{"formula": "baddeleyite-type HfO2", "case": "manganese replacing hafnium, charge +1, spin 2, about C1 symmetry, nucleus: Hf with 7 O at 2.04 to 2.22 Å, 3.1 Å from the atom with the most spin", "xc": "HSE06", "remark": "hardly checked against measurements for such a metal; the ground state is unsure; the isotropic part lacks core polarization", "smallest-magnitude principal value of the ¹⁷⁷Hf hyperfine tensor [MHz]": 5.61, "¹⁷⁷Hf A-tensor eigenvalue of intermediate magnitude [MHz]": 6.01, "¹⁷⁷Hf A-tensor eigenvalue of largest magnitude [MHz]": 6.96}